MgCdZn4Se4STe [P1, No. 1]
functional: PET-OMAD-S+D3(BJ) (machine-learned potential)
bulk modulus: 61 GPa